Calculated properties

TlCuSeO₅H (P2₁/m, #11)
functional: r2SCAN+rVV10
vibrational free energy F_vib at T = 50 K: 90 meV per atom
vibrational free energy F_vib at T = 100 K: 86 meV per atom
vibrational free energy F_vib at T = 200 K: 72 meV per atom
vibrational free energy F_vib at T = 298 K: 50 meV per atom
vibrational free energy F_vib at T = 600 K: -51 meV per atom
vibrational free energy F_vib at T = 1000 K: -237 meV per atom

RbH₃P₂O₆ (P1̄, #2)
functional: DFT-r2SCAN
vibrational free energy F_vib at T = 50 K: 132 meV per atom
vibrational free energy F_vib at T = 100 K: 129 meV per atom
vibrational free energy F_vib at T = 200 K: 119 meV per atom
vibrational free energy F_vib at T = 298 K: 103 meV per atom
vibrational free energy F_vib at T = 600 K: 29 meV per atom
vibrational free energy F_vib at T = 1000 K: -115 meV per atom

Cr₂SrF₆ (C2/m, #12)
functional: r2SCAN+U
vibrational free energy F_vib at T = 50 K: 44 meV per atom
vibrational free energy F_vib at T = 100 K: 41 meV per atom
vibrational free energy F_vib at T = 200 K: 25 meV per atom
vibrational free energy F_vib at T = 298 K: 1 meV per atom
vibrational free energy F_vib at T = 600 K: -116 meV per atom
vibrational free energy F_vib at T = 1000 K: -328 meV per atom

BiCa₄PO (I4mm, #107)
functional: DFT-r2SCAN
vibrational free energy F_vib at T = 50 K: 35 meV per atom
vibrational free energy F_vib at T = 100 K: 31 meV per atom
vibrational free energy F_vib at T = 200 K: 13 meV per atom
vibrational free energy F_vib at T = 298 K: -16 meV per atom
vibrational free energy F_vib at T = 600 K: -146 meV per atom
vibrational free energy F_vib at T = 1000 K: -377 meV per atom

AgCu2PSe4 (I-42m)
functional: DFT-r2SCAN
vibrational free energy F_vib at T = 50 K: 27 meV per atom
vibrational free energy F_vib at T = 100 K: 21 meV per atom
vibrational free energy F_vib at T = 200 K: -3 meV per atom
vibrational free energy F_vib at T = 298 K: -38 meV per atom
vibrational free energy F_vib at T = 600 K: -189 meV per atom
vibrational free energy F_vib at T = 1000 K: -448 meV per atom

Ga3AlP4 (I-42m)
functional: DFT-r2SCAN
vibrational free energy F_vib at T = 50 K: 49 meV per atom
vibrational free energy F_vib at T = 100 K: 47 meV per atom
vibrational free energy F_vib at T = 200 K: 35 meV per atom
vibrational free energy F_vib at T = 298 K: 14 meV per atom
vibrational free energy F_vib at T = 600 K: -89 meV per atom
vibrational free energy F_vib at T = 1000 K: -283 meV per atom

AgCuSe (copper silver selenide) (Cmcm, #63)
functional: DFT-r2SCAN
vibrational free energy F_vib at T = 50 K: 19 meV per atom
vibrational free energy F_vib at T = 100 K: 10 meV per atom
vibrational free energy F_vib at T = 200 K: -22 meV per atom
vibrational free energy F_vib at T = 298 K: -66 meV per atom
vibrational free energy F_vib at T = 600 K: -242 meV per atom
vibrational free energy F_vib at T = 1000 K: -537 meV per atom

FeTlS₂ (C2/m, #12)
functional: DFT-r2SCAN
vibrational free energy F_vib at T = 50 K: 29 meV per atom
vibrational free energy F_vib at T = 100 K: 22 meV per atom
vibrational free energy F_vib at T = 200 K: -5 meV per atom
vibrational free energy F_vib at T = 298 K: -43 meV per atom
vibrational free energy F_vib at T = 600 K: -200 meV per atom
vibrational free energy F_vib at T = 1000 K: -466 meV per atom

chalcopyrite GaAlAs2 (I-42d)
functional: DFT-r2SCAN
vibrational free energy F_vib at T = 50 K: 39 meV per atom
vibrational free energy F_vib at T = 100 K: 36 meV per atom
vibrational free energy F_vib at T = 200 K: 20 meV per atom
vibrational free energy F_vib at T = 298 K: -6 meV per atom
vibrational free energy F_vib at T = 600 K: -126 meV per atom
vibrational free energy F_vib at T = 1000 K: -345 meV per atom

C₂H₅Cl₃O (Pca2₁, #29)
functional: r2SCAN+rVV10
vibrational free energy F_vib at T = 50 K: 182 meV per atom
vibrational free energy F_vib at T = 100 K: 179 meV per atom
vibrational free energy F_vib at T = 200 K: 166 meV per atom
vibrational free energy F_vib at T = 298 K: 149 meV per atom
vibrational free energy F_vib at T = 600 K: 72 meV per atom
vibrational free energy F_vib at T = 1000 K: -71 meV per atom

Pd₂CaSi₂ (I4/mmm, #139)
functional: DFT-r2SCAN
vibrational free energy F_vib at T = 50 K: 36 meV per atom
vibrational free energy F_vib at T = 100 K: 33 meV per atom
vibrational free energy F_vib at T = 200 K: 17 meV per atom
vibrational free energy F_vib at T = 298 K: -10 meV per atom
vibrational free energy F_vib at T = 600 K: -133 meV per atom
vibrational free energy F_vib at T = 1000 K: -356 meV per atom

orthorhombic TiTb₂O₅
functional: DFT-r2SCAN
vibrational free energy F_vib at T = 50 K: 65 meV per atom
vibrational free energy F_vib at T = 100 K: 63 meV per atom
vibrational free energy F_vib at T = 200 K: 54 meV per atom
vibrational free energy F_vib at T = 298 K: 37 meV per atom
vibrational free energy F_vib at T = 600 K: -51 meV per atom
vibrational free energy F_vib at T = 1000 K: -224 meV per atom

wurtzite cadmium telluride (P6₃mc, #186)
functional: r2SCAN+rVV10
vibrational free energy F_vib at T = 50 K: 16 meV per atom
vibrational free energy F_vib at T = 100 K: 8 meV per atom
vibrational free energy F_vib at T = 200 K: -25 meV per atom
vibrational free energy F_vib at T = 298 K: -69 meV per atom
vibrational free energy F_vib at T = 600 K: -248 meV per atom
vibrational free energy F_vib at T = 1000 K: -546 meV per atom

CdAg₂SiTeS₃ (Cm, #8)
functional: DFT-r2SCAN
vibrational free energy F_vib at T = 50 K: 32 meV per atom
vibrational free energy F_vib at T = 100 K: 26 meV per atom
vibrational free energy F_vib at T = 200 K: 2 meV per atom
vibrational free energy F_vib at T = 298 K: -32 meV per atom
vibrational free energy F_vib at T = 600 K: -179 meV per atom
vibrational free energy F_vib at T = 1000 K: -433 meV per atom

Y₄CaSrS₈ (R3m, #160)
functional: r2SCAN+rVV10
vibrational free energy F_vib at T = 50 K: 35 meV per atom
vibrational free energy F_vib at T = 100 K: 31 meV per atom
vibrational free energy F_vib at T = 200 K: 14 meV per atom
vibrational free energy F_vib at T = 298 K: -14 meV per atom
vibrational free energy F_vib at T = 600 K: -141 meV per atom
vibrational free energy F_vib at T = 1000 K: -368 meV per atom

LaCuGa3 (I4mm)
functional: DFT-r2SCAN
vibrational free energy F_vib at T = 50 K: 25 meV per atom
vibrational free energy F_vib at T = 100 K: 21 meV per atom
vibrational free energy F_vib at T = 200 K: -1 meV per atom
vibrational free energy F_vib at T = 298 K: -35 meV per atom
vibrational free energy F_vib at T = 600 K: -181 meV per atom
vibrational free energy F_vib at T = 1000 K: -435 meV per atom

oxide argyrodite Li₆O₅PBr
functional: DFT-r2SCAN
vibrational free energy F_vib at T = 50 K: 78 meV per atom
vibrational free energy F_vib at T = 100 K: 77 meV per atom
vibrational free energy F_vib at T = 200 K: 69 meV per atom
vibrational free energy F_vib at T = 298 K: 54 meV per atom
vibrational free energy F_vib at T = 600 K: -25 meV per atom
vibrational free energy F_vib at T = 1000 K: -183 meV per atom

MgGeTeO6 (P-31c)
functional: DFT-r2SCAN
vibrational free energy F_vib at T = 50 K: 79 meV per atom
vibrational free energy F_vib at T = 100 K: 79 meV per atom
vibrational free energy F_vib at T = 200 K: 73 meV per atom
vibrational free energy F_vib at T = 298 K: 61 meV per atom
vibrational free energy F_vib at T = 600 K: -10 meV per atom
vibrational free energy F_vib at T = 1000 K: -157 meV per atom

Cs2Se (Pnma)
functional: r2SCAN+rVV10
vibrational free energy F_vib at T = 50 K: 9 meV per atom
vibrational free energy F_vib at T = 100 K: -4 meV per atom
vibrational free energy F_vib at T = 200 K: -45 meV per atom
vibrational free energy F_vib at T = 298 K: -98 meV per atom
vibrational free energy F_vib at T = 600 K: -306 meV per atom
vibrational free energy F_vib at T = 1000 K: -642 meV per atom

NaBaP3O6N3H3 (C2/m)
functional: DFT-r2SCAN
vibrational free energy F_vib at T = 50 K: 132 meV per atom
vibrational free energy F_vib at T = 100 K: 130 meV per atom
vibrational free energy F_vib at T = 200 K: 122 meV per atom
vibrational free energy F_vib at T = 298 K: 109 meV per atom
vibrational free energy F_vib at T = 600 K: 39 meV per atom
vibrational free energy F_vib at T = 1000 K: -99 meV per atom

CrMgN₂ (P6₃/mmc, #194)
functional: DFT-r2SCAN
vibrational free energy F_vib at T = 50 K: 88 meV per atom
vibrational free energy F_vib at T = 100 K: 88 meV per atom
vibrational free energy F_vib at T = 200 K: 84 meV per atom
vibrational free energy F_vib at T = 298 K: 76 meV per atom
vibrational free energy F_vib at T = 600 K: 18 meV per atom
vibrational free energy F_vib at T = 1000 K: -112 meV per atom

TeSeO₄ (Cc, #9)
functional: DFT-r2SCAN
vibrational free energy F_vib at T = 50 K: 62 meV per atom
vibrational free energy F_vib at T = 100 K: 59 meV per atom
vibrational free energy F_vib at T = 200 K: 46 meV per atom
vibrational free energy F_vib at T = 298 K: 25 meV per atom
vibrational free energy F_vib at T = 600 K: -76 meV per atom
vibrational free energy F_vib at T = 1000 K: -265 meV per atom

Li3AsO4 (Pmn21)
functional: DFT-r2SCAN
vibrational free energy F_vib at T = 50 K: 81 meV per atom
vibrational free energy F_vib at T = 100 K: 80 meV per atom
vibrational free energy F_vib at T = 200 K: 74 meV per atom
vibrational free energy F_vib at T = 298 K: 62 meV per atom
vibrational free energy F_vib at T = 600 K: -7 meV per atom
vibrational free energy F_vib at T = 1000 K: -154 meV per atom

GdCuO3 (Pnma)
functional: DFT-r2SCAN
vibrational free energy F_vib at T = 50 K: 62 meV per atom
vibrational free energy F_vib at T = 100 K: 60 meV per atom
vibrational free energy F_vib at T = 200 K: 50 meV per atom
vibrational free energy F_vib at T = 298 K: 33 meV per atom
vibrational free energy F_vib at T = 600 K: -57 meV per atom
vibrational free energy F_vib at T = 1000 K: -233 meV per atom